DFT results

| Crystal | Symmetry | Theory | Width of the hyperbolic frequency range [eV] | Average interband ε₂ between 800 and 2500 nm |
|---|---|---|---|---|
| Ag4 Ca1 Pd2 | I4/mmm, no. 139 | DFT-r2SCAN | 0.00 | 36 |
| Au3 Ba2 Mg1 | Fmmm, no. 69 | DFT-r2SCAN | 0.00 | 19 |
| In5 La6 Zn1 | Cmmm, no. 65 | DFT-r2SCAN | 0.00 | 35 |
| Al1 Li1 Pd3 | Cmcm, no. 63 | DFT-r2SCAN | 0.00 | 26 |
| Mo8 Sc1 Zr3 | R3m, no. 160 | DFT-r2SCAN | 0.00 | 46 |
| In3 Mg3 Pd1 | P6_3/mmc, no. 194 | DFT-r2SCAN | 0.00 | 65 |
| Ba3 Pd4 Si4 | Immm, no. 71 | DFT-r2SCAN | 0.00 | 30 |
| Pd2 Sb1 Te1 | P-6m2, no. 187 | DFT-r2SCAN | 0.00 | 52 |
| Ni1 Pd3 | Pmm2, no. 25 | DFT-r2SCAN | 0.00 | 53 |
| Sc2MgAg | P4/mmm | DFT-r2SCAN | 0.00 | 25 |
| Ca5 In6 Y1 | Immm, no. 71 | DFT-r2SCAN | 0.00 | 19 |
| Au2 Ba4 Pd1 | C2/m, no. 12 | DFT-r2SCAN | 0.00 | 21 |
| B6 Sc2 Zr1 | P6/mmm, no. 191 | DFT-r2SCAN | 0.00 | 9.2 |
| Cu9 Si2 Sr1 | I4_1/amd, no. 141 | DFT-r2SCAN | 0.00 | 50 |
| strontium monosilicide | Pnma, no. 62 | DFT-r2SCAN | 0.00 | 9.1 |
| Hg3 Li8 | R-3m, no. 166 | DFT-r2SCAN | 0.00 | 31 |
| Al2 Au3 Zn2 | C2/m, no. 12 | DFT-r2SCAN | 0.00 | 34 |
| Y2AgSn | Amm2 | DFT-r2SCAN | 0.00 | 23 |
| nickel monoaluminide | C2/m, no. 12 | DFT-r2SCAN | 0.00 | 34 |
| Ir1 Rh4 Sn3 Sr2 | P-4m2, no. 115 | DFT-r2SCAN | 0.00 | 37 |
| Ir1 Nb14 Pd1 | Cmmm, no. 65 | DFT-r2SCAN | 0.00 | 66 |
| Au1 Zn3 | Pmmn, no. 59 | DFT-r2SCAN | 0.00 | 28 |
| Sc2MnFe3 | P63/mmc | DFT-r2SCAN | 0.00 | 46 |
| Cu1 Ni1 Ti1 | I4mm, no. 107 | DFT-r2SCAN | 0.00 | 17 |
| Ge1 In3 Pt4 Sr2 | P-4m2, no. 115 | DFT-r2SCAN | 0.00 | 40 |
| Ag5 Mg1 Zn6 | Immm, no. 71 | DFT-r2SCAN | 0.00 | 16 |
| Hf4Ni3Pd | Pmm2 | DFT-r2SCAN | 0.00 | 45 |
| La1 Pd2 Sn1 | Pnma, no. 62 | DFT-r2SCAN | 0.00 | 30 |
| Sr6Pd2Zn | P-31m | DFT-r2SCAN | 0.00 | 33 |
| Al3 In1 Sr2 Zn4 | P-4m2, no. 115 | DFT-r2SCAN | 0.00 | 19 |
| Ti9GaAl2 | P4/mmm | DFT-r2SCAN | 0.00 | 50 |
| Ag2 Ba3 Pt7 | R-3m, no. 166 | DFT-r2SCAN | 0.00 | 22 |